1. Hf1 O4 Zr1 (Pc), Si<sub>Hf</sub>–O<sub>i</sub>, polar orthorhombic phase, Hf and Zr in alternate (001) planes, charge +1, spin 1/2, about C1 symmetry, nucleus: O with 2 Zr at 2.11 to 2.29 Å and 2 Hf at 2.16 to 2.27 Å, 3.51 Å from the atom with the most spin: r2SCAN on HSE06 geometries (remark: this charge is never the stable one) quadrupole coupling eQVzz/h of ¹⁷O -1.46 MHz, net spin on the atom (in its Voronoi cell) 0.035 electrons
2. alpha-Al2O3 (R-3c), Cl on O's site next to Cl on O's site, charge +1, spin 1/2, about C1 symmetry, nucleus: O with 4 Al at 1.80 to 2.01 Å, 1.8 Å from the atom with the most spin: DD-PBE0 on HSE06 geometries (remark: this charge is never the stable one; the sign means little, as η is near 1) quadrupole coupling eQVzz/h of ¹⁷O -1.63 MHz
3. ferroelectric orthorhombic HfO<sub>2</sub>, Ta<sub>Hf</sub> defect, charge -2, spin 1/2, about C1 symmetry, nucleus: O with 4 Hf at 2.13 to 2.25 Å, 3.67 Å from the atom with the most spin: r2SCAN on HSE06 geometries (remark: this charge is never the stable one; the electron may be partly the host's own) quadrupole coupling eQVzz/h of ¹⁷O -1.60 MHz, net spin on the atom (in its Voronoi cell) 0.021 electrons
4. m-ZrO<sub>2</sub>, La<sub>Zr</sub>–H<sub>i</sub>, charge -1, spin 1/2, about C1 symmetry, nucleus: O with 4 Zr at 2.14 to 2.26 Å, 2.19 Å from the atom with the most spin: r2SCAN on HSE06 geometries (remark: this charge is never the stable one) quadrupole coupling eQVzz/h of ¹⁷O -0.66 MHz, net spin on the atom (in its Voronoi cell) 0.073 electrons
5. Mg1 O1, B<sub>Mg</sub>–Sc<sub>Mg</sub>, charge +1, spin 1/2, about Cs symmetry, nucleus: O with 4 Mg at 1.98 to 2.12 Å and 1 Sc at 2.04 Å, 2.76 Å from the atom with the most spin, mean of 2 alike: r2SCAN on HSE06 geometries quadrupole coupling eQVzz/h of ¹⁷O 1.48 MHz, net spin on the atom (in its Voronoi cell) 0.044 electrons